When GaAlO3 [#8] (external pressure of 3 GPa) is calculated with PBEsol+D3(BJ), the m_e* is 0.32 m_e.